An O atom (bonded to 2 Ga; 3.78 Å from the defect) at an O vacancy (charge 0; the missing O was bonded to 3 Ga; nearest metals Ga at 1.4 Å, Ga at 1.7 Å, Ga at 2.5 Å, Ga at 3.3 Å and Ga at 3.4 Å) in amorphous Ga2O3 was studied in DFT (r2SCAN) (remark: such values missed their lab check; a learned potential made the glass), where its quadrupole coupling C_Q of ¹⁷O equals 5.47 MHz and its field-gradient asymmetry η equals 0.77.
Within HSE06 on r²SCAN geometries, an O atom (bonded to 1 In and 3 Zn; 2.36 Å from the defect) at interstitial H (charge -1; as H on metal; nearest metals Zn at 1.6 Å, Zn at 1.9 Å, In at 2.2 Å, Zn at 3.0 Å and Zn at 3.1 Å) in a-InZnO (In:Zn = 1:3) (remark: such values missed their lab check; a learned potential made the glass; usually not the lowest form at this charge) is found to have a quadrupole coupling C_Q of ¹⁷O of 2.62 MHz.
Within DFT (r2SCAN), an O atom (bonded to 1 Ga and 2 Zn; to 2 Ga and 2 Zn without the defect; 2.79 Å from the defect) at an O vacancy (charge 0; the missing O was bonded to 1 In, 2 Ga and 1 Zn; nearest metals Ga at 1.6 Å, Ga at 1.6 Å, In at 2.2 Å, Zn at 2.4 Å and In at 3.7 Å) in In-Ga-Zn oxide (amorphous, 2:1:1 metal atomic ratio) (remark: such values missed their lab check; a learned potential made the glass) is found to have a quadrupole coupling C_Q of ¹⁷O of -3.57 MHz and a field-gradient asymmetry η of 0.34.
An O atom (bonded to 1 In and 2 Ga; 2.84 Å from the defect) at an O vacancy holding two H (charge 0; as two H on metals; the missing O was bonded to 2 Ga; nearest metals Ga at 1.7 Å, Ga at 1.9 Å, Ga at 2.6 Å, In at 3.4 Å and In at 3.5 Å) in a-InGaO (In:Ga = 1:2) was studied in HSE06 on r²SCAN geometries (remark: such values missed their lab check; a learned potential made the glass; includes a lasting rearrangement of the glass), where its quadrupole coupling C_Q of ¹⁷O equals 5.45 MHz.
An O atom (bonded to 1 In, 1 Ga and 1 Zn at 1.85 to 2.09 Å) in In-Ga-Zn oxide (amorphous, 2:1:3 metal atomic ratio) (pristine structure from quench run 4) was studied in LAK on r²SCAN geometries (remark: such values missed their lab check; a learned potential made the glass), where its quadrupole coupling C_Q of ¹⁷O equals -5.53 MHz.
An O atom (bonded to 3 In; to 3 In and 1 Zn without the defect; 2.15 Å from the defect) at an O vacancy with one H 3.6 Å away (charge -1; as H on metal; the missing O was bonded to 3 In and 1 Zn; the metals nearest to the vacant site are In at 1.7 Å, In at 2.0 Å, In at 2.3 Å, In at 3.5 Å and In at 3.9 Å) in In-Ga-Zn oxide (amorphous, 10:1:1 metal atomic ratio) was studied in HSE06 on r²SCAN geometries (remark: such values missed their lab check; a learned potential made the glass; it may ionize in a larger cell; metals trap two of the electrons, and in HSE06 such forms are almost never as stable as charge +1), where its quadrupole coupling C_Q of ¹⁷O equals 4.95 MHz.
Within HSE06 on r²SCAN geometries, an O atom (bonded to 3 Ga; 2.85 Å from the defect) at an O vacancy holding one H (charge +1; as H on metal; the missing O was bonded to 3 Ga; nearest metals Ga at 1.7 Å, Ga at 2.7 Å, Ga at 2.8 Å, Ga at 3.1 Å and Ga at 3.4 Å) in a-GaZnO (Ga:Zn = 5:1) (remark: such values missed their lab check; a learned potential made the glass) is found to have a quadrupole coupling C_Q of ¹⁷O of 6.63 MHz.
Within DFT (r2SCAN), an O atom (bonded to 2 In, 1 Ga and 1 Zn; 3.79 Å from the defect) at interstitial H (charge +1; as a hydroxyl; nearest metals Zn at 2.4 Å, In at 2.5 Å, Zn at 2.5 Å, Ga at 2.6 Å and Zn at 2.7 Å) in amorphous In-Ga-Zn oxide (In:Ga:Zn = 3:2:1) (remark: such values missed their lab check; a learned potential made the glass) is found to have a quadrupole coupling C_Q of ¹⁷O of -3.02 MHz and a field-gradient asymmetry η of 0.60.
An O atom (bonded to 2 Ga and 1 Zn at 1.83 to 1.98 Å) in amorphous Ga-Zn oxide (Ga:Zn = 2:1) (defect-free, quenched sample 4) was studied in LAK on r²SCAN geometries (remark: such values missed their lab check; a learned potential made the glass), where its quadrupole coupling C_Q of ¹⁷O equals 4.58 MHz.
Within DFT (r2SCAN), an O atom (bonded to 1 In and 2 Ga; 3.67 Å from the defect) at an O vacancy holding one H (charge +1; as H on metal; the missing O was bonded to 1 In and 2 Ga; nearest metals Ga at 1.6 Å, In at 2.3 Å, Ga at 2.7 Å, Ga at 2.9 Å and Ga at 3.2 Å) in a-InGaO (In:Ga = 1:5) (remark: such values missed their lab check; a learned potential made the glass; includes a lasting rearrangement of the glass) is found to have a quadrupole coupling C_Q of ¹⁷O of 6.68 MHz and a field-gradient asymmetry η of 0.46.
Within HSE06 on r²SCAN geometries, an O atom (bonded to 1 In, 1 Ga and 1 Zn; 2.91 Å from the defect) at an O vacancy holding one H (charge -1; as H on metal; the missing O was bonded to 4 Zn; nearest metals Zn at 1.8 Å, Zn at 1.9 Å, Zn at 2.1 Å, Zn at 2.1 Å and Ga at 3.5 Å) in amorphous In-Ga-Zn oxide (In:Ga:Zn = 5:1:6) (remark: such values missed their lab check; a learned potential made the glass; it may ionize in a larger cell; metals trap two of the electrons, and in HSE06 such forms are almost never as stable as charge +1) is found to have a quadrupole coupling C_Q of ¹⁷O of 5.78 MHz.
An O atom (bonded to 1 In and 2 Zn; 2.87 Å from the defect) at interstitial H (charge +1; as a hydroxyl; nearest metals Zn at 2.3 Å, Ga at 2.5 Å, Zn at 2.5 Å, In at 2.7 Å and Ga at 2.9 Å) in In-Ga-Zn oxide (amorphous, 2:1:2 metal atomic ratio) was studied in LAK on r²SCAN geometries (remark: such values missed their lab check; a learned potential made the glass), where its quadrupole coupling C_Q of ¹⁷O equals 5.50 MHz.
Within LAK on r²SCAN geometries, an O atom (bonded to 1 Ga and 2 Zn; 2.79 Å from the defect) at an O vacancy holding one H (charge -1; as H on metal; the missing O was bonded to 1 Ga and 2 Zn; nearest metals Zn at 1.5 Å, Ga at 1.6 Å, Zn at 1.9 Å, Ga at 3.2 Å and Zn at 3.2 Å) in a-GaZnO (Ga:Zn = 1:2) (remark: such values missed their lab check; a learned potential made the glass; metals trap two of the electrons, and in HSE06 such forms are almost never as stable as charge +1; the sign means little, as η is near 1) is found to have a quadrupole coupling C_Q of ¹⁷O of 3.83 MHz.
An O atom (bonded to 2 In and 2 Ga at 1.82 to 2.20 Å) in a-InGaO (In:Ga = 1:1) (pristine structure from quench run 8) was studied in r²SCAN with semicore states (remark: such values missed their lab check; a learned potential made the glass), where its quadrupole coupling C_Q of ¹⁷O equals -2.12 MHz.
An O atom (bonded to 2 Ga and 1 Zn at 1.84 to 1.97 Å) in In-Ga-Zn oxide (amorphous, 1:3:6 metal atomic ratio) (pristine structure from quench run 7) was studied in LAK on r²SCAN geometries (remark: such values missed their lab check; a learned potential made the glass), where its quadrupole coupling C_Q of ¹⁷O equals 4.90 MHz.
Within HSE06 on r²SCAN geometries, an O atom (bonded to 3 In and 1 Ga; 2.96 Å from the defect) at interstitial H (charge +1; as a hydroxyl; nearest metals In at 2.5 Å, In at 2.6 Å, In at 2.8 Å, Ga at 2.9 Å and In at 3.0 Å) in a-InGaO (In:Ga = 2:1) (remark: such values missed their lab check; a learned potential made the glass; includes a lasting rearrangement of the glass) is found to have a quadrupole coupling C_Q of ¹⁷O of -2.44 MHz.
An O atom (bonded to 2 In and 2 Zn; 3.58 Å from the defect) at interstitial H (charge +1; as a hydroxyl; nearest metals In at 2.4 Å, Zn at 2.5 Å, Zn at 2.6 Å, In at 2.6 Å and In at 2.6 Å) in amorphous In-Ga-Zn oxide (In:Ga:Zn = 3:1:1) was studied in DFT (r2SCAN) (remark: such values missed their lab check; a learned potential made the glass), where its quadrupole coupling C_Q of ¹⁷O equals -1.70 MHz and its field-gradient asymmetry η equals 0.88.
An O atom (bonded to 4 Zn at 1.99 to 2.03 Å) in a-InZnO (In:Zn = 1:5) (pristine structure from quench run 3) was studied in LAK on r²SCAN geometries (remark: such values missed their lab check; a learned potential made the glass), where its quadrupole coupling C_Q of ¹⁷O equals 2.31 MHz.
An O atom (bonded to 1 In, 1 Ga and 1 Zn; 2.84 Å from the defect) at interstitial H (charge -1; as H on metal; nearest metals Zn at 1.6 Å, Zn at 1.7 Å, Ga at 3.0 Å, Ga at 3.1 Å and Zn at 3.6 Å) in In-Ga-Zn oxide (amorphous, 1:1:4 metal atomic ratio) was studied in HSE06 on r²SCAN geometries (remark: such values missed their lab check; a learned potential made the glass; usually not the lowest form at this charge), where its quadrupole coupling C_Q of ¹⁷O equals 4.50 MHz.
Within LAK on r²SCAN geometries, an O atom (bonded to 1 In and 2 Ga; 3.44 Å from the defect) at an O vacancy holding one H (charge -1; as H on metal; the missing O was bonded to 1 In, 1 Ga and 1 Zn; nearest metals Zn at 1.7 Å, Ga at 1.9 Å, In at 2.6 Å, Ga at 3.0 Å and Ga at 3.4 Å) in In-Ga-Zn oxide (amorphous, 1:2:1 metal atomic ratio) (remark: such values missed their lab check; a learned potential made the glass; it may ionize in a larger cell; metals trap two of the electrons, and in HSE06 such forms are almost never as stable as charge +1) is found to have a quadrupole coupling C_Q of ¹⁷O of 4.64 MHz.
An O atom (bonded to 3 In and 1 Zn; 3.96 Å from the defect) at an O vacancy holding one H (charge -1; as H on metal; the missing O was bonded to 4 Zn; nearest metals Zn at 1.8 Å, Zn at 1.8 Å, Zn at 2.0 Å, Zn at 2.1 Å and Zn at 2.9 Å) in amorphous In-Zn oxide (In:Zn = 1:2) was studied in HSE06 on r²SCAN geometries (remark: such values missed their lab check; a learned potential made the glass; it may ionize in a larger cell; metals trap two of the electrons, and in HSE06 such forms are almost never as stable as charge +1), where its quadrupole coupling C_Q of ¹⁷O equals -2.03 MHz.
An O atom (bonded to 3 In and 1 Zn at 1.94 to 2.24 Å) in a-InZnO (In:Zn = 1:1) (pristine structure from quench run 6) was studied in LAK on r²SCAN geometries (remark: such values missed their lab check; a learned potential made the glass), where its quadrupole coupling C_Q of ¹⁷O equals 2.54 MHz.
Within DFT (r2SCAN), an O atom (bonded to 3 In and 1 Zn; 3.43 Å from the defect) at an O vacancy holding two H (charge 0; as two H on metals; the missing O was bonded to 1 In, 1 Ga and 1 Zn; nearest metals Ga at 1.7 Å, Zn at 2.0 Å, In at 2.6 Å, Zn at 3.0 Å and In at 3.6 Å) in underdense amorphous InGaZnO4 of density 5.24 g/cm³ (remark: such values missed their lab check; a learned potential made the glass; includes a lasting rearrangement of the glass) is found to have a quadrupole coupling C_Q of ¹⁷O of 3.17 MHz and a field-gradient asymmetry η of 0.66.
An O atom (bonded to 4 Zn; 2.94 Å from the defect) at an O vacancy holding one H (charge +1; as H on metal; the missing O was bonded to 5 Zn; nearest metals Zn at 1.9 Å, Zn at 2.3 Å, Zn at 2.3 Å, Zn at 2.4 Å and Zn at 2.7 Å) in a-GaZnO (Ga:Zn = 1:5) was studied in HSE06 on r²SCAN geometries (remark: such values missed their lab check; a learned potential made the glass), where its quadrupole coupling C_Q of ¹⁷O equals -0.59 MHz.
Within r²SCAN with semicore states, an O atom (bonded to 1 In, 2 Ga and 1 Zn at 1.86 to 2.45 Å) in In-Ga-Zn oxide (amorphous, 1:3:2 metal atomic ratio) (pristine structure from quench run 8) (remark: such values missed their lab check; a learned potential made the glass; the sign means little, as η is near 1) is found to have a quadrupole coupling C_Q of ¹⁷O of 2.05 MHz.
An O atom (bonded to 2 Ga and 1 Zn at 1.86 to 2.00 Å) in amorphous In-Ga-Zn oxide (In:Ga:Zn = 1:4:1) (defect-free, quenched sample 6) was studied in r²SCAN with semicore states (remark: such values missed their lab check; a learned potential made the glass), where its quadrupole coupling C_Q of ¹⁷O equals 4.99 MHz.
Within LAK on r²SCAN geometries, an O atom (bonded to 3 In and 1 Zn; 2.67 Å from the defect) at an O vacancy holding two H (charge +2; as one H on metal and a hydroxyl; the missing O was bonded to 4 In; nearest metals In at 1.9 Å, In at 2.0 Å, In at 2.4 Å, In at 2.6 Å and In at 3.3 Å) in amorphous In-Zn oxide (In:Zn = 2:1) (remark: such values missed their lab check; a learned potential made the glass; includes a lasting rearrangement of the glass; the sign means little, as η is near 1) is found to have a quadrupole coupling C_Q of ¹⁷O of 2.29 MHz.
Within DFT (r2SCAN), an O atom (bonded to 3 In; 3.23 Å from the defect) at an O vacancy with one H 2.6 Å away (charge -1; as H on metal; the missing O was bonded to 4 In; the metals nearest to the vacant site are In at 1.8 Å, In at 2.1 Å, In at 2.3 Å, In at 3.0 Å and In at 3.9 Å) in amorphous In2O3 (remark: such values missed their lab check; a learned potential made the glass; it may ionize in a larger cell; metals trap two of the electrons, and in HSE06 such forms are almost never as stable as charge +1) is found to have a quadrupole coupling C_Q of ¹⁷O of 3.90 MHz and a field-gradient asymmetry η of 0.48.
Within HSE06 on r²SCAN geometries, an O atom (bonded to 2 In, 1 Ga and 1 Zn; 3.59 Å from the defect) at interstitial H (charge -1; as a hydroxyl; nearest metals Ga at 2.3 Å, Zn at 2.4 Å, In at 2.7 Å, Zn at 2.8 Å and In at 2.9 Å) in In-Ga-Zn oxide (amorphous, 5:1:3 metal atomic ratio) (remark: such values missed their lab check; a learned potential made the glass; it may ionize in a larger cell; metals trap two of the electrons, and in HSE06 such forms are almost never as stable as charge +1; includes a lasting rearrangement of the glass) is found to have a quadrupole coupling C_Q of ¹⁷O of 2.52 MHz.
An O atom (bonded to 1 In and 2 Zn; 3.38 Å from the defect) at an O vacancy holding one H (charge -1; as H on metal; the missing O was bonded to 1 In and 3 Zn; nearest metals Zn at 1.7 Å, In at 1.8 Å, Zn at 2.2 Å, Zn at 2.5 Å and Zn at 3.5 Å) in In-Ga-Zn oxide (amorphous, 1:1:2 metal atomic ratio) was studied in HSE06 on r²SCAN geometries (remark: such values missed their lab check; a learned potential made the glass; it may ionize in a larger cell; metals trap two of the electrons, and in HSE06 such forms are almost never as stable as charge +1), where its quadrupole coupling C_Q of ¹⁷O equals 4.83 MHz.
Within HSE06 on r²SCAN geometries, an O atom (bonded to 1 In and 2 Ga; 3.31 Å from the defect) at interstitial H (charge -1; as a hydroxyl; nearest metals In at 2.3 Å, Ga at 2.5 Å, Ga at 2.6 Å, Ga at 2.7 Å and Zn at 3.0 Å) in In-Ga-Zn oxide (amorphous, 2:3:1 metal atomic ratio) (remark: such values missed their lab check; a learned potential made the glass; metals trap two of the electrons, and in HSE06 such forms are almost never as stable as charge +1; includes a lasting rearrangement of the glass) is found to have a quadrupole coupling C_Q of ¹⁷O of 5.99 MHz.
An O atom (bonded to 3 In at 2.09 to 2.19 Å) (the higher in coupling of 2 such) in a-InZnO (In:Zn = 5:1) (pristine structure from quench run 7) was studied in LAK on r²SCAN geometries (remark: such values missed their lab check; a learned potential made the glass), where its quadrupole coupling C_Q of ¹⁷O equals 3.58 MHz.